Simulation summary

According to dielectric-dependent range-separated hybrid r2SCAN, O_Se in free-standing monolayer 2H-MoSe2 has a stable defect charge q (E_F = midgap) of 0.00 e and a unique stable charge state of 0.00 e. At the transition-state theory with Eckart tunneling on PW6B95-D3(BJ)//ωB97X-D3(BJ) level, the gas-phase ligand exchange Ru(CH3)Cp(CO)2 + Si2H6 → RuHCp(CO)2 + CH3SiH2SiH3 (remark: not checked against measurements; part of the path wasn't followed, so the barrier may be higher) shows a log₁₀ of the second-order rate constant (cm³ molecule⁻¹ s⁻¹) in the infinite-pressure limit at 100 °C of -39.2, a log₁₀ of the second-order rate constant (cm³ molecule⁻¹ s⁻¹) in the infinite-pressure limit at 200 °C of -34.1, a log₁₀ of the second-order rate constant (cm³ molecule⁻¹ s⁻¹) in the infinite-pressure limit at 300 °C of -30.7 and a log₁₀ of the second-order rate constant (cm³ molecule⁻¹ s⁻¹) in the infinite-pressure limit at 400 °C of -28.3. At the r2SCAN ΔSCF on r2SCAN+rVV10 geometries level, a surface Cu atom (bonded to 9 Cu, and to Se of the adsorbate; 0.1 Å above the adsorbate-free surface's top heavy atom) beside intact adsorbed H2Se on clean Cu(111) surface (adsorbed at an areal density of 1.14/nm²) (remark: its lab check passed, but had no case like this) shows a Cu 2p3/2 core-level binding energy relative to E_F (calibrated against one experimental peak) of 932.79 eV, a ΔE_B(Cu 2p3/2) relative to the substrate line of -0.02 eV, a ΔBE_initial(Cu 2p3/2) vs. substrate peak of 0.00 eV and a Cu 2p3/2 XPS shift due to final-state effects, measured from the substrate's own peak of -0.02 eV. According to r2SCAN-D4//ωB97X-D3(BJ), the gas-phase dissociative electron attachment e⁻ + Mo(NtBu)(NH2)2 → Mo(NH2)2⁻ + NtBu (remark: not checked against measurements; a ground state's spin is unsure) has a 0 K thermochemical threshold energy of 4.04 eV. According to HSE06-D3//r2SCAN+rVV10, NMe3 adsorbed on amorphous HfO2 with 6.7 OH per nm² (coverage 0.84 per nm², intact) (remark: not checked against measurements; one small patch, and a learned potential made the glass) has an energy of adsorption, negative when adsorption is favorable of -1.22 eV. According to r2SCAN ΔSCF on r2SCAN+rVV10 geometries, a P atom (bonded to O and 3 Cl) of gaseous phosphoryl chloride (POCl3) (isolated-molecule calculation) has a P 2p3/2 BE (vs. E_vac, one-point calibration to experiment) of 141.01 eV, a ΔBE(P 2p3/2) vs. gas-phase PH3 (reference P bonded to 3 H) of 3.97 eV, an initial-state component of the P 2p3/2 binding energy shift with respect to P coordinated by 3 H atoms in gaseous PH3 of 4.55 eV and a final-state contribution to the P 2p3/2 core-level shift relative to P bonded to 3 H in gas-phase PH3 of -0.58 eV. At the r2SCAN meta-GGA level, an O atom (bonded to 2 In and 1 Ga; 2.87 Å from the defect) at an O vacancy holding one H (charge -1; as H on metal; the missing O was bonded to 1 In, 1 Ga and 2 Zn; nearest metals In at 1.9 Å, Ga at 1.9 Å, Zn at 2.4 Å, Zn at 2.4 Å and Zn at 3.4 Å) in amorphous oxide with a metal composition of In:Ga:Zn = 2:1:3 (remark: such values missed their lab check; a learned potential made the glass; it may ionize in a larger cell; metals trap two of the electrons, and in HSE06 such forms are almost never as stable as charge +1) shows a C_Q(¹⁷O) of 4.35 MHz and a η (EFG) of 0.36. At the HSE06 on r2SCAN+rVV10 geometries level, tetragonal (P42/nmc) ZrO2 with uncompensated vacancies on 3.12% of the O sites (clamped to the polar phase's (111) plane at -2% biaxial strain, in its own lowest orientation, Zr32O62 cell) (remark: not checked against measurements) shows a calculated band gap (counting any defect levels) of 1.88 eV. According to r2SCAN+rVV10, HCHO adsorbed on Si(100)-(2×1), with one H on each dimer atom (coverage 0.85 per nm², reacted: CH3O (with H from the surface, on Si)) (remark: not checked against measurements; other products may be lower) has an adsorption energy of the reacted state relative to the gas-phase molecule (negative if exothermic) of -2.09 eV. According to harmonic transition-state theory on optB88-vdW//rev-vdW-DF2, the reaction Rh(cod)(Cp)* → Rh(cyclo[CH2CH2CHCHCH2CHCHCH])(Cp)* + H* on Rh(111) precovered with 3.8 NH per nm² (1.57 nm² cell, cod: 1,5-cyclooctadiene) (remark: the same calculation in rev-vdW-DF2 missed its lab check on clean surfaces' barriers; may be too fast, as any rise to the separated fragments isn't counted) has a 200 °C forward rate constant, log10(k/s⁻¹) of 6.7, a 300 °C forward rate constant, log10(k/s⁻¹) of 7.9 and a 400 °C forward rate constant, log10(k/s⁻¹) of 8.7. At the r2SCAN+rVV10 level, the reaction O-H* + InCp → O-In* + CpH (InCp = (cyclopentadienyl)indium) on a-SiO2 with a surface OH coverage of 4.1 per nm² (supercell area of 1.45 nm²) (remark: this method missed its lab check on barriers; one patch of a glass that a learned potential made; the slab has a lower form) shows a transition-state level, with the zero of energy at the separated reactants of 0.00 eV. At the r2SCAN-D4//ωB97X-D3(BJ) level, gaseous PtO(OH)⁺ (singlet, cation of: hydroxooxoplatinum) (remark: the triplet is spin-contaminated, so the true gap may differ much) shows a singlet–triplet electronic energy gap (E_T − E_S) of 0.47 eV. At the LAK on r2SCAN geometries level, a Ga atom (bonded to 4 O; 3.99 Å from the defect) at interstitial H (charge -1; as H on metal; nearest metals Ga at 1.6 Å, In at 2.4 Å, Zn at 2.9 Å, Ga at 2.9 Å and Ga at 3.0 Å) in amorphous oxide with a metal composition of In:Ga:Zn = 1:3:6 (remark: such values missed their lab check; a learned potential made the glass; usually not the lowest form at this charge) shows a C_Q (e²qQ/h) of ⁷¹Ga of 10.2 MHz. At the CCSD(T)//ωB97X-D3(BJ) level, the PtCl + O⁻ channel of DEA to gaseous PtOCl (remark: not checked against measurements; some of this molecule's thresholds have a large triples correction; a ground state's spin is unsure) shows a 0 K thermochemical threshold energy of 2.69 eV. According to HSE06 on r2SCAN geometries, an O atom (bonded to 2 In and 1 Ga at 1.88 to 2.17 Å) in amorphous oxide with a metal composition of In:Ga:Zn = 3:1:2 (no defects, quench #1) (remark: such values missed their lab check; a learned potential made the glass) has a C_Q(¹⁷O) of 5.13 MHz. At the rev-vdW-DF2//r2SCAN+rVV10 level, the reaction MoOF4 → MoF4* + O* on clean Pt(111) surface (supercell area of 1.07 nm²) (remark: not checked against measurements; its electronic state is in doubt) shows a ΔE_rxn (separated reactants → adsorbed products) of 0.32 eV. At the transition-state theory on RPBE//r2SCAN+rVV10 level, the reaction C5H5* + H* → CpH (ligand's removal by adsorbed hydrogen; following CpH → C5H5* + H*) on Ir(111) clean surface (surface supercell of 1.02 nm²) (remark: not checked against measurements; the products lie above the transition state) shows a log10 k (k in s⁻¹) at 100 °C of 1.7, a log10 k (k in s⁻¹) at 200 °C of 4.1, a log10 k (k in s⁻¹) at 300 °C of 5.6 and a log10 k (k in s⁻¹) at 400 °C of 6.7. According to r2SCAN meta-GGA, sulfur on the oxygen site (SO) in ordered Hf0.5Zr0.5O2 (Pc, monoclinic) (polar orthorhombic phase, alternating Hf/Zr (001) layers, charge state 0, O site coordinated by 2 Hf (2.04–2.14 Å) and 1 Zr (2.17 Å)) has a q_Bader(Zr) for one atom 3.0 Å from the defect center of 2.66 e, an average Bader charge of 2 O atoms 3.1 Å from the defect center of -1.35 e, an average Bader charge of 2 O atoms 3.2 Å from the defect center of -1.32 e, a q_Bader(O) for one atom 3.9 Å from the defect center of -1.34 e, a q_Bader(O) for one atom 4.1 Å from the defect center of -1.34 e and a q_Bader(O) for one atom 4.2 Å from the defect center of -1.33 e. At the ωB97M-V//ωB97X-D3(BJ) level, the SH⁻ + SeH fragmentation channel in DEA to gaseous SeH(SH) (remark: not checked against measurements) shows a 0 K thermochemical threshold energy of 0.05 eV. According to ωB97M-V//ωB97X-D3(BJ), gaseous VI3⁺ (doublet, cation of: vanadium triiodide) has an E_el(quartet) − E_el(doublet) of 0.49 eV. According to rev-vdW-DF2//r2SCAN+rVV10, a neutral Ge atom on Si's site in Si(001)-(2×1):Cl (surface supercell of 2.36 nm²) (remark: r2SCAN+rVV10 missed its lab check) has a segregation energy from the ninth to the top atomic layer, negative if favourable of 0.28 eV, a ΔE(9→2), negative when favorable of -0.04 eV, a segregation energy from layer 9 to layer 3 (between dimer rows), negative if favorable of -0.03 eV, a segregation energy to the 3rd atomic layer from the 9th, under a dimer row (negative = energetically favored) of 0.01 eV, an energy change on moving the atom from the ninth to the fourth layer, between dimer rows of -0.04 eV and a ΔE_seg (L9 → L4, sub-dimer-row site), <0 favourable of 0.04 eV. At the HSE06 on r2SCAN geometries level, an O vacancy holding one H (charge 0; with one electron trapped on metals) in amorphous InGaZnO4 of low density (5.53 g/cm³) (remark: not checked against measurements; a learned potential made the glass; such forms are almost never the stable ones; some sites may ionize in a larger cell) shows an average overall EPR linewidth (standard deviation) from In, Ga and H hyperfine interactions for 16 sites of 479.8 mT, a σ of the entire EPR pattern (In, Ga and H hfs), min of 16 sites of 58.0 mT, a standard deviation σ of the entire electron paramagnetic resonance spectrum due to indium, gallium and hydrogen hyperfine splittings, largest of 16 sites of 916.3 mT and a 1σ spread over 16 sites in the rms width of the full EPR spectrum due to In, Ga and H hyperfine splittings of 194.7 mT. At the transition-state theory on r2SCAN+rVV10 level, the reaction [C7H5O]* + Hf(NMe2)4 → NMe2* + [C7H5O]Hf(NMe2)3* (Hf(NMe2)4 = tetrakis(dimethylamido)hafnium) at a full inhibitor layer of benzaldehyde (bound by benzaldehyde → C7H5O* + ½ H2; 2.5 per nm²) on clean Ru(0001) surface (surface cell area 1.57 nm², p = 10 Pa) (remark: not checked against measurements; from a constrained structure, not a true saddle; with estimated vibrations) shows a log10 of the first-order pre-exponential factor for reaction of the adsorbed species in s⁻¹ at 250 °C of 8.6 and a log10 of the rate constant from the adsorbed state in s⁻¹ at 250 °C of -11.9. According to r2SCAN+rVV10, tetragonal P42/nmc HfO2 with Ge substituting 25% of the cations (zero stress, one Hf24Ge8O64 special quasirandom structure (SQS)) (remark: the tetragonal cell is distorted, and is tetragonal only on average) has a mean net Bader charge of Ge of 2.52 e, a mean net Bader charge of Hf of 2.73 e and a mean net Bader charge of O of -1.34 e.